Computed values

CrIBr2, sheet by WC → magnetic moment 0.75 μB/atom
Ti₂AuCu (P4mm) by DFT (PBE) → electronic density of states near the Fermi level (within about 0.4 eV) 0.614 states/eV per atom
WSTe (P-3m1), two-dimensional structure, thickness of 2 layers by PBE+D3(BJ) → reciprocal of the direction-averaged inverse hole effective mass 0.467 m_e
SnGeO4 (Cmmm), neutral O vacancy (next to 2 Ge and 1 Sn), 24-atom cell, from the pure elements by MACE-MPA-0 (machine-learned potential) → energy of formation 3.69 eV
rock-salt lanthanum monotelluride(110) surface, t_film = 6.8 Å by r2SCAN meta-GGA → surface formation energy 0.74 J/m2
ilmenite-type zinc metagermanate, Cr_Ge, Cr doping level: 25% by DFT (PBE) → net magnetic moment of the simulation cell (spin only) 2 Bohr magnetons, max. atomic spin moment ms 2.023 Bohr magnetons
Ta₂NbN₃ (Pmc2₁), v_Nb⁰, vs. pure elements, 24 atoms/cell by DFT (PBE) → energy of formation 4.19 eV
scrutinyite-type tin(IV) oxide(100) surface, t_film = 4.8 Å by DFT (PBE) → average nearest-neighbor distance ⟨dNN⟩ 2.002 Å, slab thickness d between the centres of the outermost atoms 4.618 Å, minimum nearest-neighbour distance 1.981 Å
Bi₃SbO₂S₄, two-dimensional structure by SevenNet-l3i5 (machine-learned potential) → formation energy per atom -0.62 eV per atom
TaAs (I41md), (100) surface, 6.9 Å film by DFT (PBEsol) → work function Φ 4.83 eV
InGaNAs(11-20) surface (P3m1), t_film = 5.7 Å by DFT (PBE) → average nearest-neighbor distance ⟨dNN⟩ 2.098 Å, slab thickness d between the centres of the outermost atoms 4.626 Å, minimum nearest-neighbour distance 1.861 Å
In (Fm-3m), (001) surface, 9.2 Å film by DFT-LDA → average nearest-neighbor distance ⟨dNN⟩ 3.251 Å, slab thickness d between the centres of the outermost atoms 6.926 Å, minimum nearest-neighbour distance 3.246 Å
fcc iridium(110) surface, t_film = 4.1 Å by PET-MAD-S 1.6 (machine-learned potential) → surface formation energy 2.93 J/m2
CaPbF₄(010) surface (P2₁/m), t_film = 3.8 Å by DFT (PBEsol) → average nearest-neighbor distance ⟨dNN⟩ 2.263 Å, slab thickness d between the centres of the outermost atoms 2.480 Å, minimum nearest-neighbour distance 2.207 Å
rock-salt RbCl (Fm-3m) by r2SCAN meta-GGA → theoretical E_gap 5.59 eV [experiment: band gap 8.2 eV (rocksalt, 80 K, direct, Γ15(3/2)-Γ1 interband threshold, optical absorption)]
InGa₂Al₂Sb₅(11-20) surface (R3m), t_film = 6.7 Å by DFT-LDA → electron affinity 4.76 eV
Ta₂O₅ (ditantalum pentoxide) (Cmmm), (010) facet, t_film = 13.1 Å by PBE+rVV10L (remark: doubtful: it includes the strain energy of another functional's geometry) → surface formation energy 0.79 J/m2
Zr₄AgCu(100) surface (C2/m), t_film = 22.7 Å by r2SCAN meta-GGA → electronic density of states near the Fermi level (within about 0.2 eV) 0.884 states/eV per atom
AlInN₂(110) surface (P4/mmm), t_film = 6.6 Å by HSE06@PBE → ionisation energy 4.34 eV
rock-salt scandium(III) nitride, v_Sc⁰, supercell of 32 atoms by DFT (PBE) → mean outward displacement of first-shell atoms from the defect site 0.128 Å, largest displacement magnitude among host-lattice atoms 0.128 Å
Ge₃Si (C2/m), Bi_Ge (site 3 of 3), Bi doping level: 4.17% by DFT (PBEsol) → theoretical energy gap between occupied and unoccupied states 0.000 eV
TiSnS₂Se₂ (P3m1), v_Se⁰ (next to 3 Ti), supercell of 24 atoms by r2SCAN+D3(BJ) → mean outward displacement of first-shell atoms from the defect site 0.257 Å, largest displacement magnitude among host-lattice atoms 0.288 Å
Zr4TiC5 (C2/m), (100) surface, 19.0 Å film by DFT (PBE) → work function Φ 3.45 eV
Rb₃Cr₂Cl₉ (P6₃/mmc), v_Cl⁰ (5-fold site), supercell of 28 atoms by DFT-LDA → net magnetic moment of the simulation cell (spin only) 13 Bohr magnetons, max. atomic spin moment ms 3.901 Bohr magnetons